Simulation summary

| Crystal | System | Method | Remark | Adatom binding energy E_b, free-atom reference (positive = bound) [eV] |
|---|---|---|---|---|
| isolated In adatom on clean, distorted cubic TaN(100) | unreacted with the surface | GGA-PBEsol | the same calculation in r2SCAN+rVV10 missed its lab check; a soft, vacancy-free slab, unlike the real crystal | 2.43 |